## rhombohedral Cu$_3$VSe$_3$Te [R3m]
MS2 results
computed band gap: 0.92 eV